Mg3ZnSe4 [Pmn21], (010) surface by DFT-r2SCAN -> specific surface energy 0.43 J m-2
La$_{4}$NCl$_{5}$ [C2/m, No. 12], (401) surface plane by r2SCAN+rVV10 -> specific surface energy 0.41 J m-2
HfRuGe [P$\bar{6}$2m, No. 189], (21$\bar{3}$1) surface plane by DFT-r2SCAN -> specific surface energy 2.15 J m-2
CeGaSbO$_{6}$ [P312, No. 149], (2$\bar{1}$$\bar{1}$2) surface plane by DFT-r2SCAN -> specific surface energy 1.19 J m-2
ScAgAl$_{2}$ [Pnma, No. 62], (211) surface plane by DFT-r2SCAN -> specific surface energy 1.28 J m-2
A15 Zr$_{3}$Au [Pm$\bar{3}$n, No. 223], (211) surface plane by r2SCAN+rVV10 -> specific surface energy 2.06 J m-2
NaCl-type YC, (211) surface plane by DFT-r2SCAN -> specific surface energy 2.06 J m-2
MgGa$_{2}$GeN$_{4}$ [I$\bar{4}$2m, No. 121], (102) surface plane by DFT-r2SCAN -> specific surface energy 2.03 J m-2
CoAl$_{6}$Ge$_{2}$ [P$\bar{6}$2m, No. 189], (10$\bar{1}$0) surface plane, nonmagnetic calculation by r2SCAN+rVV10 -> specific surface energy 0.95 J m-2
SrMg2Ga2N4 [P4/m], (120) surface by DFT-r2SCAN -> specific surface energy 1.19 J m-2
MgPd$_{5}$Te [P4/mmm, No. 123], (001) surface plane by DFT-PBEsol -> specific surface energy 1.17 J m-2
ZrMnSi [Pnma, No. 62], (013) surface plane by r2SCAN+rVV10 -> specific surface energy 2.38 J m-2
Y$_{2}$Co$_{2}$O$_{7}$ [Fd$\bar{3}$m, No. 227], (111) surface plane by DFT-r2SCAN (remark: may be polar) -> specific surface energy 1.16 J m-2
Ag$_{2}$Mg$_{2}$F$_{7}$ [Fd$\bar{3}$m, No. 227], (331) surface plane by DFT-r2SCAN (remark: perhaps lowered by a distortion) -> specific surface energy 0.59 J m-2
La4MnOS6 [P63mc], (11-20) surface by DFT-r2SCAN -> specific surface energy 0.75 J m-2
Mn$_{7}$Pd$_{9}$ [I4/mmm, No. 139], (211) surface plane by DFT-r2SCAN -> specific surface energy 1.81 J m-2
TlLaS$_{2}$ [R$\bar{3}$m, No. 166], (0001) surface plane by r2SCAN+rVV10 -> specific surface energy 0.30 J m-2
Ti$_{2}$CAs [P6$_{3}$/mmc, No. 194], (10$\bar{1}$0) surface plane by DFT-r2SCAN -> specific surface energy 1.41 J m-2
Pr2SeS2 [Pnma], (111) surface by DFT-r2SCAN -> specific surface energy 0.66 J m-2
NaGeSbTe$_{3}$ [P3m1, No. 156], (10$\bar{1}$2) surface plane by DFT-r2SCAN -> specific surface energy 0.19 J m-2
Zr4GaC2 [Cmcm], (131) surface by DFT-r2SCAN -> specific surface energy 2.03 J m-2
MnAuSn [F$\bar{4}$3m, No. 216], (110) surface plane by DFT-r2SCAN -> specific surface energy 1.05 J m-2
YHf$_{3}$N$_{4}$ [C2/m, No. 12], (31$\bar{1}$) surface plane by DFT-r2SCAN -> specific surface energy 1.54 J m-2
beta-TeO$_{3}$, (11$\bar{2}$6) surface plane by DFT-r2SCAN -> specific surface energy 1.34 J m-2